{"formula": "Pd5Te(110)", "sg": "C2/m", "case": "9.2 Å thick layer", "xc": "HSE06", "remark": "doubtful: it includes the strain energy of another functional's geometry", "surface energy σ [J m⁻²]": 1.03}
{"formula": "HfRuPtSi2", "sg": "I-4m2", "case": "cobalt substitutional on platinum, 1 of 5 replaced", "xc": "r2SCAN", "DOS within ~0.4 eV of E_F [states/eV per atom]": 0.350}
{"formula": "MgVO3", "sg": "Cmcm", "case": "sulfur substitutional on oxygen (2-fold site), 1 of 24 replaced", "xc": "mBEEF", "remark": "doubtful: it includes the strain energy of another functional's geometry", "ΔE_sub [eV]": 3.64}
{"formula": "ScNbPd14", "sg": "P4/mmm", "case": "Li substituting for Pd (site 2 of 5), 1 in 28", "xc": "PET-OMat-S (machine-learned potential)", "ΔE_sub [eV]": -1.26}
{"formula": "Mg2La3Ag(101)", "sg": "P4/mmm", "case": "11.0 Å thick layer", "xc": "HSEsol", "WF [eV]": 2.86}
{"formula": "MgSc2Pd3", "sg": "P-3m1", "xc": "PBEsol", "formation energy from the elements [eV per atom]": -0.85}
{"formula": "NaAgIn2Te4", "sg": "I-42m", "case": "(100) surface, 6.4 Å film", "xc": "PBEsol", "conduction band minimum below the vacuum level [eV]": 4.09}
{"formula": "Ca2IrInN", "sg": "P4/mmm", "case": "manganese substitutional on iridium, 1 of 6 replaced", "xc": "PBEsol", "ΔE_sub [eV]": 0.12}
{"formula": "CoCu3In6", "sg": "P3m1", "case": "neutral native copper interstitial, periodic cell with 30 atoms", "xc": "r2SCAN", "DOS within ~0.4 eV of E_F [states/eV per atom]": 0.308}
{"formula": "SrNiRuGe2", "sg": "F222", "xc": "HSE06", "volume [Å^3/atom]": 18.4}
{"formula": "TiSi2", "sg": "C2/c", "xc": "rSCAN", "DOS within ~0.4 eV of E_F [states/eV per atom]": 0.266}
{"formula": "ScAuGa", "sg": "P-62m", "case": "zinc substitutional on gallium, Zn doping level: 11.1%", "xc": "HSE06", "DOS within ~0.4 eV of E_F [states/eV per atom]": 0.224}
{"formula": "ZrTaIr6", "sg": "P4/mmm", "xc": "r2SCAN+SOC", "DOS within ~0.4 eV of E_F [states/eV per atom]": 0.521}
{"formula": "Zr4RuRh(101)", "sg": "P4/mmm", "case": "9.4 Å thick layer", "xc": "HSE06", "remark": "doubtful: it includes the strain energy of another functional's geometry", "surface energy σ [J m⁻²]": 2.07}
{"formula": "ferroelectric LiNbO3", "sg": "R3c", "case": "Ge substituting for Li, 1 in 8", "xc": "r2SCAN", "ΔE_sub [eV]": 5.13}
{"formula": "Ta5Nb2MoC8", "sg": "C2/m", "case": "neutral carbon vacancy (next to 2 Nb and 4 Ta), pure-element reservoirs, 32-atom supercell", "xc": "PET-OMat-S (machine-learned potential)", "formation energy E_f [eV]": 0.30}